Simulation summary

Task: estimate the MACE-MPA-0 (machine-learned potential) result for an Ir_Ge center in chalcopyrite zinc germanium diphosphide (sublattice concentration 1/8).
Answer: substitution energy 0.07 eV

Task: estimate the EAM (force field) result for TaTi3Co12 in Immm.
Answer: bulk modulus 166 GPa

Task: estimate the PET-OMAD-S (machine-learned potential) result for Sc4Hf4Bi3As in I4mm.
Answer: shear modulus (Hill average) 31.31 GPa, Young's modulus (Hill average) 83.80 GPa, highest zone-centre vibration of the computed cell 219.8 cm⁻¹, energy of mixing from ScHfBi and ScHfAs in the P4/nmm structure 26.31 meV/atom, Poisson's ratio (Hill average) 0.338 and longitudinal speed of sound in a polycrystal 3.604 km/s

Task: estimate the optB88-vdW result for Ge substituting for Mo (site 1 of 2) in δ-MoN in P63mc (1 in 16).
Answer: density of states within about 0.4 eV of the Fermi level 0.452 states/eV per atom

Q: What does DFT (LDA) give for Sc3Zn4Si2 in P-62m (remark: doubtful: it includes the strain energy of another functional's geometry)?
A: The formation energy is -0.61 eV/atom.

Task: estimate the SevenNet-0 (machine-learned potential) result for Ti2NbCo8Al in Fmmm.
Answer: formation energy -0.32 eV/atom

Task: estimate the DFT (r2SCAN) result for the (110) surface of VNi2Al in P4/mmm (3.7 Å film).
Answer: net magnetic moment 0.40 μB/atom

Q: What does DFT (PBEsol) give for RbNbI2Cl4 in P-1?
A: The volume is 32.9 Å³/atom.

Task: estimate the DFT (r2SCAN) result for LaLu3W6O24 in P1.
Answer: onset of strong absorption (10 per μm) 4.405 eV, reflectance at 589 nm 14.21 %, refractive index at 589 nm 2.210, extinction coefficient at 589 nm 0.000, refractive index at 193 nm 2.099 and extinction coefficient at 193 nm 0.986

Task: estimate the hybrid DFT (HSE06) result for a neutral Al-on-Ge antisite in EuAl2Ge2 in P-3m1 (30-atom cell, from the pure elements) (remark: doubtful: it includes the strain energy of another functional's geometry).
Answer: formation energy 1.66 eV

Q: What does DFT (PBEsol) give for ZrInSn2 in P4/mmm (remark: without LO-TO splitting)?
A: The highest zone-center phonon frequency is 164 cm-1.

Task: estimate the hybrid DFT (HSE06) result for S substituting for C (next to 2 Ge and 2 Si) in Ge3Si7C2 in Cm (1 in 6) (remark: doubtful: it includes the strain energy of another functional's geometry).
Answer: substitution energy -0.11 eV

Q: What does DFT (r2SCAN) give for a Sr_La center in LaNi2O4 in C2/c (sublattice concentration 1/4) (remark: doubtful)?
A: The substitution energy is 2.62 eV.

Q: What does DFT (r2SCAN) give for a Te_Se^{×} center (next to 3 Mo) in a sheet of WMo2Se3Te3 (periodic cell with 27 atoms) (remark: doubtful)?
A: The electron affinity is 3.70 eV.

Task: estimate the DFT (PBEsol) result for HfCuSiAs in P4/nmm.
Answer: density of states within about 0.2 eV of the Fermi level 0.177 states/eV per atom

Q: What does DFT (r2SCAN) give for a neutral F interstitial in ScMnF5 in C2/c (28-atom cell)?
A: The largest shift of a host atom is 1.773 Å.

Task: estimate the HSE06+D3 result for a sheet of CaOCl in C2/m (3 layers).
Answer: computed band gap 5.17 eV

Q: What does DFT (LDA) give for the (110) surface of Fe2AlSi in P4/mmm (15.7 Å film)?
A: The density of states within about 0.2 eV of the Fermi level is 0.856 states/eV per atom, the spin polarisation near the Fermi level is -29.04 % and the largest spin moment on one atom is 1.431 μB.

Q: What does DFT (r2SCAN) give for an Au_Bi^{×} center in YAuBi2 in P4/mmm (periodic cell with 32 atoms)?
A: The density of states within about 0.4 eV of the Fermi level is 0.424 states/eV per atom.

Task: estimate the DFT (r2SCAN) result for a Va_Hf^{×} center in HfNbZn2 in P4/mmm (32-atom cell, chemical potentials of the pure elements).
Answer: formation energy 2.76 eV

Task: estimate the DFT (PBEsol) result for the (11-20) surface of K3LaBr6 in R-3 (4.1 Å film).
Answer: electron affinity 3.37 eV

Task: estimate the hybrid DFT (HSE06) result for the ZrNbGa(100) surface in I4/mmm (film thickness 7.6 Å).
Answer: computed band gap 0.00 eV

Q: What does r2SCAN+D3(BJ)-ATM give for TaNb6In in Pm-3?
A: The density of states within about 0.4 eV of the Fermi level is 0.935 states/eV per atom.

Q: What does SOGGA give for the half-Heusler YbPtSb(110) surface (film thickness 9.2 Å)?
A: The density of states within about 0.2 eV of the Fermi level is 0.682 states/eV per atom.